Calculated properties

crystal, system, method, remark, "calculated lowest in-gap impurity band centre, E − E_VBM [eV]", "calculated minimum energy of the lowest impurity band in the band gap, measured from the valence band maximum [eV]", calculated upper edge of the lowest in-gap impurity band above the VBM [eV], fractional occupation of the lowest impurity band within the gap [%], Se-projected weight of the lowest gap impurity band [%], Se neighbor projection of the lowest in-gap impurity band [%]
In2O3 (Ia-3) with Se on 1.04% of the O sites (4.8×10²⁰ cm⁻³), "periodic array of neutral dopants, at the undoped r2SCAN lattice, no spin-orbit coupling", TASK on r2SCAN geometries, not checked against measurements, 0.20, 0.19, 0.22, 100, 26, 7